Computed values

DFT-PBEsol run on Ta3HfC4 [Cmmm, no. 65] finished: formation energy from the elements = -0.78 eV atom⁻¹
DFT-r2SCAN run on Nb3Cu [P4/nmm] finished: electrical resistivity of a square nanowire 8 nm wide at 300 K (r2SCAN, with any SOC correction) = 28.9 μΩ·cm, Drude relaxation time at 300 K (r2SCAN, with any spin-orbit correction) = 6.4 fs, phonon contribution to the resistivity at 77 K from Ziman's formula with the r2SCAN functional and any spin-orbit coupling (SOC) correction = 3.97 μΩ·cm, Drude plasma frequency from r2SCAN, SOC-corrected where applicable = 5.53 eV, (1/ρ)(dρ/dT) of the phonon-limited resistivity at 300 K in r2SCAN with any SOC correction = 0.361 % per K, ρ_max/ρ_min over directions (r2SCAN, SOC-corrected where applicable) = 2.13
r2SCAN+U run on LiV4O10 [P1] finished: compression modulus = 31 GPa
DFT-r2SCAN run on CaAgSn [P-6m2] finished: compression modulus = 53 GPa
DFT-r2SCAN run on Co6MnAs4 [P-6m2, no. 187] (remark: the magnetic order is undecided) finished: net magnetic moment μ = 0.68 μ_B/atom
r2SCAN+rVV10 run on (21-1)-oriented BiHgNa3 surface [P21/m, no. 11] finished: surface energy per unit area = 0.43 J/m²
DFT-r2SCAN run on (0001)-oriented Zr4AsTe5 surface [R-3m, no. 166] finished: surface energy per unit area = 0.06 J/m²
r2SCAN+D4 run on zircon-type LuVO4 [I41/amd] finished: rigidity modulus = 59 GPa, tensile modulus = 156 GPa